1. SnSi5C3Ge3 in Pmm2, neutral C vacancy (site 3 of 3), 48-atom cell, from the pure elements: r2SCAN defect formation enthalpy ΔH$_f$ 1.06 eV
2. BiSb$_5$Se$_2$Te$_7$ in P3m1, Te$_\text{Sb}$[0] center (site 4 of 5), 45-atom supercell, elemental reference states: PET-MAD-S 1.6+D3(BJ) (machine-learned potential) defect formation enthalpy ΔH$_f$ 0.97 eV
3. Hf3PdNiSi3 in Amm2, neutral Pd-on-Hf antisite (next to 6 Hf, 4 Pd and 5 Si), 48-atom cell, from the pure elements: HSE06 (remark: doubtful: it includes the strain energy of another functional's geometry) defect formation enthalpy ΔH$_f$ 1.34 eV
4. Ca$_2$Pd$_3$Si in R$\bar{3}$m, Ca$_\text{Pd}$[0] center, 24-atom supercell, elemental reference states: PET-OMAD-S (machine-learned potential) defect formation enthalpy ΔH$_f$ 2.52 eV